orthorhombic FeAlF5 in Immm, No. 71 | r2SCAN+U | enthalpy of formation -3.29 eV/atom
Sc5Ru3 in P63/mcm | DFT-PBEsol | enthalpy of formation -0.41 eV/atom
tetragonal cesium hexachloromolybdate(IV) (Cs2MoCl6) in I4/mmm, No. 139 | DFT-r2SCAN | enthalpy of formation -1.77 eV/atom [observed: Cs2MoCl6 (Fm-3m): formation enthalpy -1512 kJ/mol (single crystal, 298 K)]
GeSb2Te4 in R3m | r2SCAN+D4 | enthalpy of formation -0.10 eV/atom [observed: GeSb2Te4 (phase not stated): formation enthalpy -92 kJ/mol]